Simulation summary

Formula; Symmetry; Functional; Result
Y-Ni-Ir compound Y₄Ni₃Ir; Pmm2; r²SCAN; "shear modulus 27.9 GPa; Young's modulus of elasticity 75.7 GPa; lateral contraction ratio ν 0.36; density ρ 7.33 g/cc; K 87.5 GPa; universal anisotropy index A^U 0.61"
V₄Mo₂Ge₃C₃; C2/c; r²SCAN; "Drude plasma frequency 4.11 eV; Fermi velocity v_F (rms) 3.38 ×10⁵ m/s; ρ_0λ product 10.9 ×10⁻¹⁶ Ω m²; lowest plasma frequency ω_p 3.71 eV; largest principal value of ω_p 4.34 eV; electrical resistivity times electron mean free path (ρ·λ) for transport along the best axis 10.0 ×10⁻¹⁶ Ω m²"
Mg-Au-Ga compound MgAuGa₂; Cmcm; r²SCAN; "ε_2 at 3 eV excluding the intraband (Drude) term 19; ε_2 at 5 eV excluding the intraband (Drude) term 3.6"
VCoIrAl; F-43m; r²SCAN; average volume per atom 13 Å³/atom
Sc-Rh-Al compound Sc₆Rh₅Al; Immm; r²SCAN; ρλ along the worst axis 24.4 ×10⁻¹⁶ Ω m²
Gd-Mg-Ir compound Gd₄MgIr; F4̄3m; r²SCAN; "electron occupation of the 5d subshell per gadolinium atom 2.2; gadolinium 5d band centre (filled states only, Fermi level at zero) -1.55 eV; electron occupation of the 4f subshell per gadolinium atom 7.0; gadolinium 4f band centre (filled states only, Fermi level at zero) -5.40 eV; electron occupation of the 5d subshell per iridium atom 8.1; iridium 5d band centre (filled states only, Fermi level at zero) -2.75 eV"
CsLiSeO₃·2H₂O; Cm; r²SCAN; "m_e* (4° from [001]) 0.71 m0; effective electron mass in the b direction 1.2 m0; m_e* at 4° from the (100) plane normal 2.0 m0"
SrPdSbO6; P312; r²SCAN; "on-site magnetic moment m_Pd 0.24 μB; on-site magnetic moment m_O 0.11 μB"
Mg-Zn compound Mg₂Zn; P6̄2m; r²SCAN; "electron occupation of the 3d subshell per zinc atom 10; zinc 3d band centre (filled states only, Fermi level at zero) -7.60 eV"
Hf-Nb compound HfNb₅; Cmmm; r²SCAN; "CIELAB lightness L* 78; CIELAB a* (+ red, − green) 5; b* (CIELAB color) 2; CIELAB chroma C* 5"
Ni-Zn compound Ni₃Zn₄; P6₃/m; r²SCAN; "real dielectric function ε_1(633 nm) -8.1; ε″(633 nm) 15"
calcium scandium gallium selenide (Ca₂ScGaSe₅); Cmc2₁; r²SCAN; "electron density-of-states effective mass 0.72 m0; N_c at 300 K 1.5e+19 per cm³; CB1–CB2 separation 0.10 eV; hole effective mass 0.95 m0; valence-band density-of-states effective mass 0.89 m0; 300 K effective density of valence-band states N_V 2.1e+19 per cm³"
sodium gold neptunium telluride (NaAuNpTe₃); Cmcm; HSE06; calculated energy band gap 0.8 eV
sodium bismuth scandium sulfide (Na₂BiScS₄); P2/m; r²SCAN; "energy above the convex hull 19 meV per atom; E_coh 3.96 eV atom⁻¹; density ρ 4.03 g/cc; DFT+SOC formation energy -1.383 eV atom⁻¹"
Th-Fe compound Th₇Fe₃; P6₃mc; r²SCAN; "average partial charge on thorium by Bader partitioning 0.60 e; average partial charge on iron by Bader partitioning -1.41 e"
cesium cerium tin sulfide (CsCeSnS₄); P2₁/m; r²SCAN+rVV10; "average Bader volume of Cs 38.6 Å^3; average Bader volume of Ce 20.8 Å^3; average Bader volume of Sn 17.1 Å^3; average Bader volume of S 33.1 Å^3"
GeSe; R3̄m; r²SCAN+rVV10; "ab-plane hole mass 0.63 m0; m_h* along c 0.38 m0"
barium zinc tin silicide (BaZn₂SnSi); I4mm; r²SCAN; "real dielectric function ε_1(633 nm) 7.3; ε″(633 nm) 23"
Sc4InSnN2; P-6m2; r²SCAN; "optical absorption per unit volume of a small spherical particle in water between 400 and 700 nm 20 μm²/μm³; optical absorption per unit volume of a small spherical particle in water between 700 and 1350 nm 4.7 μm²/μm³"
calcium palladium phosphide (Ca₂PdP₃); Fmmm; r²SCAN; "ε_2 at 0.5 eV excluding the intraband (Drude) term 6.4; ε_2 at 0.75 eV excluding the intraband (Drude) term 5.2; ε_2 at 1 eV excluding the intraband (Drude) term 15; ε_2 at 1.25 eV excluding the intraband (Drude) term 9.9; ε_2 at 1.5 eV excluding the intraband (Drude) term 8.8; ε_2 at 2 eV excluding the intraband (Drude) term 10"
Ti₂VO₅(OH); P2₁/c; r²SCAN+U; electron band mass 6.40 m0
Ca-Y-Rh compound CaYRh₂; P4/mmm; r²SCAN; "reflectance at 450 nm 38 %; reflectance at 550 nm 49 %; reflectance at 633 nm 57 %; reflectance at 650 nm 59 %"
ordered Cs₂Te₀.₅Se₀.₅; P4/mmm; r²SCAN with spin–orbit coupling; r2SCAN band gap with spin-orbit coupling 2.08 eV
W2MoMn3B4; Amm2; r²SCAN; "shear modulus 192 GPa; Young's modulus of elasticity 463 GPa; lateral contraction ratio ν 0.21; density ρ 10.9 g/cc; K 264 GPa; universal anisotropy index A^U 0.21"